DFT results

crystal & theory & remark & thermodynamic threshold energy at 0 K [eV] \\
\hline
capture of a free electron by vapor-phase MnH(CO)$_{2}$ with dissociation to MnH(CO)⁻ + CO & CCSD(T)//ωB97X-D3(BJ) & not checked against measurements; a ground state's spin is unsure & -0.05 \\